Computed values

Calculations on amorphous Si65N18C17 at 2.502 g/cm³ with r2SCAN+rVV10 (remark: a learned potential made the glass; this method failed its lab check; its conductivities tend to be low) yield a Allen-Feldman thermal conductivity at 300 K of 0.870 W/(m K) and a thermal diffusivity at 300 K of 0.471 mm²/s. Calculations on amorphous Ta62Nb24La14 oxide with r2SCAN+rVV10 (remark: a learned potential made the glass; this method failed its lab check; its conductivities tend to be low) yield a Allen-Feldman thermal conductivity at 300 K of 0.682 W/(m K) and a thermal diffusivity at 300 K of 0.313 mm²/s. With r2SCAN+rVV10, we obtain for amorphous Si-B-C (30 at.% B and 8 at.% C, balance Si, mass density 2.505 g cm⁻³) (remark: a learned potential made the glass; this method failed its lab check; its conductivities tend to be low) a Allen-Feldman thermal conductivity at 300 K of 0.796 W/(m K) and a thermal diffusivity at 300 K of 0.388 mm²/s. Calculations on amorphous silicon-hydrogen (76 at.% Si and 24 at.% H, mass density 2.329 g cm⁻³) with r2SCAN+rVV10 (remark: a learned potential made the glass; this method failed its lab check; its conductivities tend to be low) yield a Allen-Feldman thermal conductivity at 300 K of 0.624 W/(m K) and a thermal diffusivity at 300 K of 0.336 mm²/s. With r2SCAN+rVV10, we obtain for amorphous Si<sub>0.63</sub>Al<sub>0.17</sub>Ca<sub>0.1</sub>Ge<sub>0.1</sub>O<sub>1.81</sub> (remark: a learned potential made the glass; this method failed its lab check; its conductivities tend to be low) a Allen-Feldman thermal conductivity at 300 K of 0.828 W/(m K) and a thermal diffusivity at 300 K of 0.456 mm²/s. With r2SCAN+rVV10, we obtain for amorphous In59Al33Si8 oxide (remark: a learned potential made the glass; this method failed its lab check; its conductivities tend to be low) a Allen-Feldman thermal conductivity at 300 K of 0.764 W/(m K) and a thermal diffusivity at 300 K of 0.313 mm²/s. Calculations on amorphous Ge32S38Te18Se12 with r2SCAN+rVV10 (remark: a learned potential made the glass; this method failed its lab check; its conductivities tend to be low) yield a Allen-Feldman thermal conductivity at 300 K of 0.150 W/(m K) and a thermal diffusivity at 300 K of 0.119 mm²/s. With r2SCAN+rVV10, we obtain for amorphous Si40Ge28W24Ti8 oxide (remark: a learned potential made the glass; this method failed its lab check; its conductivities tend to be low) a Allen-Feldman thermal conductivity at 300 K of 0.527 W/(m K) and a thermal diffusivity at 300 K of 0.312 mm²/s. With r2SCAN+rVV10, we obtain for amorphous Te<sub>0.48</sub>Ge<sub>0.35</sub>As<sub>0.17</sub> (remark: a learned potential made the glass; this method failed its lab check; its conductivities tend to be low) a Allen-Feldman thermal conductivity at 300 K of 0.149 W/(m K) and a thermal diffusivity at 300 K of 0.115 mm²/s. Calculations on amorphous Ti<sub>0.75</sub>Bi<sub>0.25</sub>O<sub>1.88</sub> with r2SCAN+rVV10 (remark: a learned potential made the glass; this method failed its lab check; its conductivities tend to be low) yield a Allen-Feldman thermal conductivity at 300 K of 0.944 W/(m K) and a thermal diffusivity at 300 K of 0.378 mm²/s. With r2SCAN+rVV10, we obtain for amorphous Sn<sub>0.52</sub>Ga<sub>0.29</sub>Mg<sub>0.19</sub>O<sub>1.67</sub> (remark: a learned potential made the glass; this method failed its lab check; its conductivities tend to be low) a Allen-Feldman thermal conductivity at 300 K of 0.843 W/(m K) and a thermal diffusivity at 300 K of 0.333 mm²/s. Calculations on amorphous Si<sub>0.71</sub>Ba<sub>0.19</sub>P<sub>0.1</sub>O<sub>1.86</sub> with r2SCAN+rVV10 (remark: a learned potential made the glass; this method failed its lab check; its conductivities tend to be low) yield a Allen-Feldman thermal conductivity at 300 K of 0.673 W/(m K) and a thermal diffusivity at 300 K of 0.380 mm²/s.